DFT results

| Crystal | Space group | System | Functional | Remark | Result |
|---|---|---|---|---|---|
| amorphous InGaZnO4 of low density (4.75 g/cm³) | - | Zn atom (bonded to 4 O at 1.96 to 2.10 Å), defect-free, quenched sample 2 | r2SCAN | such values missed their lab check; a learned potential made the glass | quadrupole coupling C_Q of ⁶⁷Zn -18.0 MHz; field-gradient asymmetry η 0.73 |
| first intermediate formed when HF2⁻ cleaves the Si-N bond of Si(NH2)2(OH)-N(SiH3)2 (a silicon nitride model cluster) in water | - | 3 further explicit waters, etchant at 1 mol/L, associative path; at this point: adduct | B3LYP-D4/C-PCM | - | Si-N distance (bond to the leaving group) 1.767 Å; Si-F distance (new bond) 1.726 Å; angle between the new bond and the bond to the leaving group 95 degrees |
| C2H5-covered Ru(10-11) | - | simulation cell of 0.93 nm² in the surface plane | rev-vdW-DF2 | at best metastable in rev-vdW-DF2; a forced packing, past saturation | mean formation energy per adsorbate (10.8 per nm², against CH4(g) and H2(g)) 2.08 eV |
| amorphous oxide with a metal composition of In:Ga:Zn = 2:1:1 | - | O atom (bonded to 3 In and 1 Zn; 3.59 Å from the defect) at an O vacancy (charge 0; the missing O was bonded to 2 In and 2 Zn; nearest metals Zn at 1.6 Å, Zn at 1.9 Å, In at 2.1 Å, In at 2.5 Å and Ga at 3.4 Å) | LAK on r2SCAN geometries | such values missed their lab check; a learned potential made the glass | quadrupole coupling C_Q of ¹⁷O 3.48 MHz |
| amorphous In-Ga-Zn oxide (In:Ga:Zn = 1:1:4) | - | O atom (bonded to 1 In, 1 Ga and 2 Zn; 3.22 Å from the defect) at an O vacancy (charge 0; the missing O was bonded to 1 Ga and 2 Zn; nearest metals Ga at 1.5 Å, Zn at 1.7 Å, Zn at 1.7 Å, Zn at 3.4 Å and Zn at 3.4 Å) | HSE06 on r2SCAN geometries | such values missed their lab check; a learned potential made the glass | quadrupole coupling C_Q of ¹⁷O -2.46 MHz |
| amorphous In-Ga-Zn oxide (In:Ga:Zn = 2:1:3) | - | - | r2SCAN | a learned potential made the glass | share of Ga atoms with coordination number 4 74 %; share of Ga atoms with coordination number 5 26 % |
| solid C12H27S3Sb (SMILES CC(C)(C)[S][Sb]([S]C(C)(C)C)[S]C(C)(C)C) | - | molecular crystal, space group P63, 2 formula units per primitive cell, an ordered model of a disordered crystal | rev-vdW-DF2 | this method missed its lab check on differences between like compounds; this functional's sublimation energies depend on the pseudopotentials | static sublimation energy (no vibrations) 130.9 kJ/mol; sublimation enthalpy at 298 K (estimated as the static energy minus 2RT) 126.0 kJ/mol; energy to separate the crystal into unrelaxed molecules 136.2 kJ/mol; energy change of a free molecule on relaxing from its shape in the crystal -5.3 kJ/mol |
| cubic ordered Ga0.25Al0.75P | P-43m, no. 215 | substitutional erbium on the aluminum site, chemically ordered alloy, elemental reservoirs (Δμ_i = 0 for all species) | rev-vdW-DF2 with HSE06 band edges | the guest's 4f shell is frozen; not checked against measurements | formation energy with Fermi level in mid gap 0.39 eV; most stable charge with Fermi level in mid gap 0.00 e |
| gas-phase dissociative ionization e⁻ + ZnEt(SH) → ZnEt⁺ + SH + 2 e⁻ | - | - | r2SCAN-D4//ωB97X-D3(BJ) | not checked against measurements | thermochemical threshold energy at 0 K 10.68 eV |
| cubic Al | Fm-3m, no. 225 | relaxed [100] tensile loading at a fixed hydrostatic pressure of −2 GPa, stress and strain measured from equilibrium at that pressure | r2SCAN | - | transverse strain (along [010], at 1% tensile strain) -0.3 %; transverse strain (along [010], at 2.5% tensile strain) -0.7 %; transverse strain (along [010], at 5% tensile strain) -1.4 %; transverse strain (along [010], at 7.5% tensile strain) -1.9 %; transverse strain (along [010], at 10% tensile strain) -2.3 %; transverse strain (along [010], at 12.5% tensile strain) -2.7 % |
| orthorhombic HfO2 | Pca21, no. 29 | silicon–vacancy complex (Si_Hf–v_O), minimum-energy configuration at every charge state | HSE06 | not checked against measurements | change in formation energy at a hydrostatic volume change of -1.5% (charge +2, Fermi level at the valence band top) -59 meV; change in formation energy at a hydrostatic volume change of +1.5% (charge +2, Fermi level at the valence band top) 18 meV; change in formation energy at -2% biaxial strain in the (001) plane (charge +2, Fermi level at the valence band top) -180 meV; change in formation energy at +2% biaxial strain in the (001) plane (charge +2, Fermi level at the valence band top) -105 meV; change in formation energy at -1% strain under uniaxial stress along [100] (charge +2, Fermi level at the valence band top) 25 meV; change in formation energy at +1% strain under uniaxial stress along [100] (charge +2, Fermi level at the valence band top) -54 meV |
| hydroxylated hexagonal La2O3(0001) (10.0 OH/nm²) | - | reaction SiMe3(NMe2) → SiMe3* + NMe2* (with further changes of bonds; SiMe3(NMe2) = (dimethylamino)trimethylsilane), 1.20 nm² surface unit cell, gas-phase pressure of 10 Pa | transition-state theory on HSE06-D3(BJ)//r2SCAN+rVV10 | r2SCAN+rVV10 missed its lab check on sticking probabilities; the slab has a lower form; the surface has many forms, and lower ones may exist; with estimated vibrations | log10 of the rate constant of the reaction from the adsorbed state in s⁻¹ (250 °C) 0.7 |
| SiI2CH3* → CH3* + SiI2* reaction on silicon-terminated PtSi(011) (axes b < a < c) | - | - | rev-vdW-DF2 | this method missed its lab check | activation barrier from the adsorbed reactant 1.27 eV |
| fluorosilicate glass (SiOF) with 7% F (modelled as Si36F8O68) | - | reaction Si-F + NH3 → Si-NH2 + HF of one molecule with one Si-F bond, at one 1.58 Å bond picked as typical, with the attacked Si bonded to F at 1.58, O at 1.60, O at 1.61 and O at 1.61 Å, and the leaving F to 1 Si | r2SCAN+rVV10 | the glass is a bond-switching model | computed gap of the cell at Γ (before the molecule comes) 6.45 eV; computed gap of the cell at Γ (with the molecule beside it, before it reacts) 4.72 eV; computed gap of the cell at Γ (at the transition state) 5.84 eV; computed gap of the cell at Γ (in the product) 5.01 eV |
| an O vacancy near the interface of orthorhombic Hf0.5Zr0.5O2(100) on amorphous SiO2 | - | 3.0 Å into the amorphous SiO2 from interface 1, at a site bonded to 2 Si | HISS | one site in one model; the same calculation in HSE06 missed its lab check | transition level above valence band of orthorhombic Hf0.5Zr0.5O2 (+2/0) 3.00 eV |
| gas-phase reaction MoO2Br2 + Si(NH2)4 → MoO(OSi(NH2)3)(NH2)Br2 | - | second reactant: a molecular model of an amino group; surface modeled: silicon nitride | ωB97X-D3(BJ) | - | Hirshfeld charge on the Mo in the first reactant 0.83 e; Si-N distance (reacting bond in the second reactant) 1.72 Å; Si-N Mayer bond order (reacting bond in the second reactant) 1.18; Hirshfeld charge on the Si in the second reactant 0.46 e |